DFT results

GaInZnSe$_3$Te in P1, No. 1, P1 ordering, 67% unlike pairs by EV93 => m$_h$* (harmonic average over directions) 0.434 mₑ
AlCd$_2$AgSe$_4$ in I$\bar{4}$2m, No. 121 by DFT-PBEsol => m$_h$* (harmonic average over directions) 0.282 mₑ, G$_{VRH}$ 16.72 GPa, Young's modulus (Voigt–Reuss–Hill average) 45.66 GPa, second-order elastic constant C$_{11}$ 71.54 GPa, second-order elastic constant C$_{12}$ 50.16 GPa
CdPb$_5$SeTe$_5$ in P3m1, No. 156, -1.6% (0001) biaxial strain by DFT-PBEsol => m$_h$* (harmonic average over directions) 0.187 mₑ, total energy per atom referenced to zero strain 3.297 meV/atom, average in-plane stress (tensile positive) -1.045 GPa
TlYbO2 in R-3m by SCAN+rVV10 (remark: 4f levels left out) => m$_h$* (harmonic average over directions) 0.586 mₑ
Be$_4$CsAs$_3$ in P4/mmm, No. 123 by AM05 => m$_h$* (harmonic average over directions) 0.245 mₑ
WGa$_3$Sc$_3$O$_{12}$ in R3, No. 146 by DFT (r2SCAN) => m$_h$* (harmonic average over directions) 2.778 mₑ
C$_{28}$H$_{30}$O$_2$S$_2$ in P$\bar{1}$, No. 2, at p = 2 GPa by SCC-DFTB+LJ (tight binding) (remark: doubtful) => m$_h$* (harmonic average over directions) 4.844 mₑ
ZnCu$_2$SiSSe$_3$ in Cm, No. 8 by DFT (LDA) => m$_h$* (harmonic average over directions) 0.244 mₑ